baddeleyite-type HfO2, complex of La replacing Hf and Sc replacing Hf, charge -1, spin 1/2, about C1 symmetry, nucleus: Hf with 7 O at 2.02 to 2.30 Å, 3.82 Å from the atom with the most spin by PBEsol on HSE06 geometries (remark: this charge is never the stable one) → spin-up minus spin-down electron count in the atom's Voronoi cell 0.004 electrons